Calculated properties

[r2SCAN meta-GGA] Bi2IrSc4 in I4/mcm, (101) facet, 12.3 Å slab: surface formation energy = 1.18 J/m²
[r2SCAN+SOC] BaSrGe2 in Pmc21, neutral Ba vacancy, 32-atom cell: DOS near E_F (about ±0.4 eV) = 0.319 states/eV per atom
[r2SCAN+D3(BJ)] HfBa2O4 in I4/mmm, (001) facet, 13.3 Å slab (remark: doubtful: the cell, or its vacuum, may be too small for this result): conduction band minimum below the vacuum level = 0.57 eV
[DFT (PBEsol)] YGd3O6 in R-3, Lu_Y defect (site 2 of 2), 1/4 substitution: cell spin magnetic moment = 84 Bohr magnetons, maximum spin magnetic moment on a single atom = 6.846 Bohr magnetons
[r2SCAN meta-GGA] NaTeAsO5 in P-1 (remark: doubtful): hole effective mass (harmonic mean over directions) = 1.869 m_e
[optB88-vdW] AgIn5, (010) film, about 13 Å thick, with Ga for the outermost In (remark: doubtful): DOS near E_F (about ±0.2 eV) = 0.434 states/eV per atom
[r2SCAN meta-GGA] Al2BiTiO6 in R3, V_O⁰ defect (site 2 of 2), 40-atom cell, chemical potentials of the pure elements (remark: doubtful: the run may have ended in a false, metastable or unconverged electronic or spin state): formation energy E_f = 4.96 eV
[HSE06 hybrid DFT] Ga3BN3P in P3m1, B_P⁰ defect, 32-atom cell, chemical potentials of the pure elements (remark: doubtful: it includes the strain energy of another functional's geometry): formation energy E_f = 3.55 eV
[DFT-LDA] SnFBr in P2_1/m, nanosheet, 3 layers thick (remark: doubtful: the cells may differ in a second way, such as a distortion that only some of them made, so their differences needn't come from the stated change): ionization energy = 5.75 eV
[HSE06 hybrid DFT] PbRaTeO6 in P312, (11-20) facet, 11.0 Å slab: ionization energy = 7.95 eV
[HSE06 hybrid DFT] MnZnSnAgSe4 in C2: theoretical energy gap = 0.00 eV
[AM05] Sn3SiGe in Imm2: DOS near E_F (about ±0.4 eV) = 0.102 states/eV per atom
[HSE06 hybrid DFT] SnHgS2 in P-1 (remark: doubtful: it includes the strain energy of another functional's geometry): ΔE_f = -0.23 eV/atom
[r2SCAN meta-GGA] Ga8N5P3 in P3m1, As substituting for N (site 1 of 5), 1 in 15: theoretical energy gap between occupied and unoccupied states = 0.000 eV
[TM] PdAl4Si in I41/amd, (110) surface, 10.5 Å film (remark: doubtful: it includes the strain energy of another functional's geometry): surface formation energy = 1.31 J/m²
[r2SCAN meta-GGA] TaHfS3Se in Pm (remark: doubtful: it includes the strain energy of another functional's geometry): ΔE_f = -1.41 eV/atom
[DFT (PBEsol)] HgNaRb2F6 in Fm-3m, In_Hg defect, 1/4 substitution: ΔE_sub = -6.00 eV
[DFT (PBEsol)] Ga2Ni2Sr, slab model of the (101) surface, approximately 12 Å thick, indexed in the ordered unit cell, with In on the outermost Ga sites: nearest-neighbor distance averaged over all atoms = 2.478 angstrom, thickness between the outermost atoms = 11.30 angstrom, distance from a substituent to the closest unsubstituted atom of the slab = 2.459 angstrom
[TM] ordered TaW2.5Mo0.5 in Pbam: DOS near E_F (about ±0.4 eV) = 0.423 states/eV per atom
[HISS] BiCuBa in I4_1md, (110) facet, 6.6 Å slab: theoretical lowest direct band-gap energy E_dir = 1.127 eV
[DFT (PBEsol)] KMnCl3 in P4/mbm, (100) surface, 3.4 Å film (remark: not the ground state): surface formation energy = 0.23 J/m²
[HISS] La3AuGa3Ge2 in P31m, Zn substituting for Au, 1 in 6 (remark: doubtful: the cells may differ in a second way, such as a distortion that only some of them made, so their differences needn't come from the stated change): DOS near E_F (about ±0.4 eV) = 0.332 states/eV per atom
[rMS-RPBEl] NiPdFe2 in I4/mmm, (100) facet, 3.6 Å slab (remark: doubtful: it includes the strain energy of another functional's geometry): surface formation energy = 1.99 J/m²
[HSE06 hybrid DFT] NiCo2AgF8, slab model of the (010) surface, approximately 10 Å thick, indexed in the ordered unit cell, with Br on the outermost F sites: theoretical energy gap = 0.00 eV
[r2SCAN meta-GGA] Mo3S2Se4, V_Mo⁰ defect (next to 1 S and 5 Se) in a sheet, 27-atom supercell (remark: doubtful): ionization energy = 5.23 eV
[r2SCAN meta-GGA] Pd3Mg4 in R-3, V_Mg⁰ defect (next to 2 Mg and 6 Pd), 28-atom supercell: DOS near E_F (about ±0.4 eV) = 0.375 states/eV per atom
[AM05] Rh2ScSi2 in I4/mmm, Ag_Rh defect, 1/10 substitution (remark: doubtful: it includes the strain energy of another functional's geometry): ΔE_sub = 2.35 eV
[WC] C54 Al2Ru: theoretical energy gap between occupied and unoccupied states = 0.068 eV
[r2SCAN+D3(BJ)] magnesium iodide (MgI2) in R-3m, nanosheet, 3 layers thick: theoretical lowest direct band-gap energy E_dir = 4.585 eV
[r2SCAN meta-GGA] Al4GaBP6 in P1, Al_P⁰ defect (site 4 of 6), 24-atom supercell: average outward breathing displacement of the defect's nearest neighbours = 0.141 angstrom, maximum change in position of a host atom = 0.275 angstrom
[r2SCAN meta-GGA] Cu2Sc6O in P2_1/c, V_O⁰ defect, 36-atom supercell: average outward breathing displacement of the defect's nearest neighbours = 0.028 angstrom, maximum change in position of a host atom = 0.040 angstrom
[DFT (PBEsol)] Ba2Co5Ge4 in C2/m: ΔE_f = -0.33 eV/atom